Simulation summary

With r2SCAN, we obtain for Al5Ru8Ta3 (I4/mmm) a net spin moment of 0.0 Bohr magnetons per atom. Calculations on Ir3PtP2 (I41md) with r2SCAN yield an elastic shear modulus of 100 GPa and an elastic modulus of 269 GPa. Calculations on a (110)-oriented Pd4Mg3Sb surface (Im-3m) (sites: 2) with the study of adsorption in the RPA (on RPBE's orbitals and structures) yield a RPA site energy difference for adsorbed H (atop minus most favorable other site) of -0.01 eV and a RPA energy of atop CO relative to its most stable non-atop site of -0.24 eV. With r2SCAN, we obtain for V2Si4O13 (P1) a formation energy from the elements of -2.8 eV per atom. With HSE06, we obtain for W3Te2Se4 (Cmcm) a calculated band gap of 1.4 eV. Calculations on a (110)-oriented Se2S surface (C2) with r2SCAN+rVV10 yield a surface formation energy of 0.2 J m⁻². With r2SCAN+rVV10, we obtain for Mg2Yb6Sb2Te5 (R-3m) a net spin moment of 0.0 Bohr magnetons per atom. With r2SCAN, we obtain for Cu3NaS2 (I-42d) a K0 of 36 GPa. With r2SCAN, we obtain for a (221)-oriented AlAg2Zr2 surface (P4/mbm) an E_vac − EF of 3.9 eV. Calculations on a (100)-oriented NiCoMnGe surface (P4/nmm) with RPBE yield a RPBE adsorption energy of O of -0.14 eV, a RPBE adsorption energy of C of 1.85 eV and a DFT-RPBE ΔΔE_ads(C − O) of 1.99 eV. With r2SCAN+rVV10, we obtain for the (10-1) facet of SrSeO3 (strontium selenite) (P21/c) a semilocal electron affinity χ = E_vac − EC of 1.27 eV and an E_vac − E_VBM (semilocal DFT) of 6.12 eV. With r2SCAN+U, we obtain for CuTiO3 (P-1) a crystal density of 5.04 g/cm³ and a decomposition energy (negative if stable) of 40 meV/atom. Calculations on NbMg2Li3O6 (Fddd) with HSE06 yield a net spin moment of 0.0 Bohr magnetons per atom. With r2SCAN, we obtain for WBa2O2N2 (P21/c) a K0 of 67 GPa. Calculations on YSc3Hf5Ge8Se24 (Cm) with r2SCAN+D4 yield a formation energy from the elements of -1.1 eV per atom. Calculations on Li3NbSe4 (Pna21) with HSEsol yield a calculated Eg^dir of 2.74 eV, a calculated band gap including spin-orbit coupling of 2.60 eV, a crystal density of 3.70 g/cm³ and a decomposition energy (negative if stable) of 93 meV/atom. Calculations on TaO5As (Cmc21) with HSE06 yield a formation energy from the elements of -2.1 eV per atom. With HSE06, we obtain for Cu2Ga2GeSiS8 (C2) a net spin moment of 0.0 Bohr magnetons per atom. With r2SCAN+rVV10, we obtain for ScYSb2 (R-3m) a crystal density of 5.73 g/cm³, a decomposition energy (negative if stable) of 10 meV/atom, a crystal binding energy relative to isolated atoms of 4.78 eV per atom and an electronic density of states at the Fermi level N(EF) of 0.13 per eV per atom. Calculations on La6XeO12 (R-3) with r2SCAN+rVV10 yield a formation energy from the elements of -2.8 eV per atom. With RPBE, we obtain for a (112)-oriented Ga2Sr5Ge surface (I4/mcm) a RPBE adsorption energy of C of 2.80 eV. With HSE06+D3, we obtain for YTlSe2 (P-3m1) a cell volume per atom of 28 Å^3/atom. With r2SCAN, we obtain for a (110)-oriented Heusler SnTiCo2 surface (remark: on (110), nearest to Co) an energy barrier for NH3 dissociation from the molecularly adsorbed state (r²SCAN) of 0.75 eV and a NH3 dissociation TS energy (r2SCAN) of -0.37 eV. Calculations on CaO2 (I4/mmm) with r2SCAN yield a crystal density of 3.33 g/cm³, a decomposition energy (negative if stable) of 80 meV/atom and a crystal binding energy relative to isolated atoms of 4.67 eV per atom. When it is measured, the density is 3.23 g/cm³. Calculations on Li11Nb3WO17 (Cm) with HSE06 yield a calculated band gap of 4.8 eV. With r2SCAN+rVV10, we obtain for the (0001) facet of LiBiF6 (lithium hexafluorobismuthate) (R-3) an E_vac − E_VBM (semilocal DFT) of 11.08 eV and a semilocal electron affinity χ = E_vac − EC of 7.64 eV. With RPBE, we obtain for a (11-20)-oriented Bi2K6O surface (R-3) (remark: relaxed again to an a axis 7% longer than its try's) a RPBE adsorption energy of H of 0.11 eV. With r2SCAN+D4, we obtain for LiOH·H2O (Pm) a K0 of 40 GPa. With r2SCAN, we obtain for Pb3PtNi (Pnma) a cell volume per atom of 23 Å^3/atom. With r2SCAN, we obtain for a (211)-oriented WTaK2O6 surface (Fm-3m) an E_vac − EF of 3.3 eV. With r2SCAN, we obtain for ordered Cd0.25Zn0.75O (P3m1) a cell volume per atom of 13 Å^3/atom. Calculations on V17SiO45 (Cm) with r2SCAN+U (remark: the magnetic order is undecided) yield a net spin moment of 0.0 Bohr magnetons per atom.